Compound  Symmetry  System  Method  Remark  Vacuum work function [eV]
tetragonal Pd$_{6}$SiZn  No. 139  (100) surface plane, 4.0 Å thick layer  rev-vdW-DF2  -  5.02
orthorhombic Fe$_{3}$Pd$_{2}$Rh  No. 65  (100) surface plane, 3.8 Å thick layer  PBEsol+SOC  -  4.84
orthorhombic HfMoO$_{8}$V$_{2}$  No. 35  (100) surface plane, 9.8 Å thick layer  r2SCAN meta-GGA  -  5.22
Hf2MoPtSi2  Pmn21  (010) surface, 13.4 Å film  HSE06 hybrid DFT  -  4.78
In$_{8}$Se  -  (100) film, thickness ~11 Å, Al replacing the outermost In atoms  DFT (PBEsol)  -  4.13
rhombohedral Ni$_{3}$Pt  No. 166  (10$\bar{1}$0) surface plane, 4.5 Å thick layer  r2SCAN meta-GGA  -  4.82
tetragonal NNbZr  No. 129  (100) surface plane, 9.9 Å thick layer  DFT (PBEsol)  -  3.34
triclinic Pd$_{13}$Sn$_{2}$  No. 2  (100) surface plane, 9.0 Å thick layer  HSE06 hybrid DFT  -  4.80
monoclinic CaPZn  No. 12  (110) surface plane, 14.9 Å thick layer  BEEF-vdW  -  3.93
AlIr$_{2}$Zn  -  (110) film, thickness t ≈ 13 Å  vdW-DF-C09  -  4.99
monoclinic Pd$_{3}$Pt$_{2}$Zn$_{2}$  No. 12  (100) surface plane, 4.4 Å thick layer  DFT (PBEsol)  -  4.86
Ag$_{8}$Ge  -  (100) film, thickness t ≈ 9 Å  DFT-LDA  -  4.47
tetragonal RuW$_{8}$  No. 139  (100) surface plane, 9.4 Å thick layer  r2SCAN+SOC  -  4.17
cubic Nb$_{2}$TiV  No. 216  (110) surface plane, 4.5 Å thick layer  r2SCAN meta-GGA  -  4.33
Nb2IrSi2  P4/mbm  (100) surface, 9.2 Å film  DFT (PBEsol)  -  4.34
orthorhombic MoPtTi$_{3}$  No. 63  (001) surface plane, 8.8 Å thick layer  r2SCAN meta-GGA  -  4.44
rhombohedral IrNi  No. 166  (10$\bar{1}$0) surface plane, 6.1 Å thick layer  r2SCAN+rVV10  -  5.13
tetragonal AlIn$_{2}$Sc$_{5}$  No. 139  (100) surface plane, 6.7 Å thick layer  DFT-LDA  -  3.05
trigonal Au$_{2}$Ga$_{2}$ScY  No. 164  (11$\bar{2}$0) surface plane, 6.6 Å thick layer  r2SCAN+SOC  -  4.34
Hf$_{4}$MgN$_{5}$  -  (001) film, approximately 9 Å thick, {100} in cubic notation, with cadmium replacing the outermost magnesium  rev-vdW-DF2  -  3.82
Cu8Ge  I4/mmm  (100) surface, 3.8 Å film  DFT-LDA  -  4.56
monoclinic Mo$_{2}$S$_{3}$Se$_{3}$Ta  No. 8  sheet, N = 2 layers  HISS  doubtful  5.97
D019 Ti3In  P63/mmc  (10-10) surface, 15.2 Å film  HSE06 hybrid DFT  -  4.24
FeGaMn$_{2}$  -  (110) film, thickness t ≈ 8 Å  r2SCAN meta-GGA  doubtful  4.51
rhombohedral CuIn$_{4}$Pt$_{2}$  No. 166  (11$\bar{2}$0) surface plane, 10.7 Å thick layer  r2SCAN meta-GGA  -  4.35
tetragonal AgIn$_{5}$Sb  No. 107  (100) surface plane, 8.2 Å thick layer  DFT-LDA  doubtful: the cells may differ in a second way, such as a distortion that only some of them made, so their differences needn't come from the stated change  4.13
orthorhombic Al$_{4}$Ga$_{2}$La  No. 65  (100) surface plane, 8.5 Å thick layer  r2SCAN+SOC  -  3.99
tetragonal SnTaTi  No. 139  (001) surface plane, 14.6 Å thick layer  r2SCAN+SOC  -  4.02
tetragonal Au$_{4}$Ca$_{5}$In  No. 123  (101) surface plane, 10.5 Å thick layer  DFT (PBEsol)  -  3.44
orthorhombic AuHfIn  No. 63  (001) surface plane, 6.8 Å thick layer  DFT (PBEsol)  -  3.85
BaIrGa2  P63/mmc  (10-10) surface, 7.4 Å film  vdW-DF-cx  -  3.07
rhombohedral Fe$_{4}$Mn  No. 166  (0001) surface plane, 12.1 Å thick layer  DFT (PBEsol)  -  4.24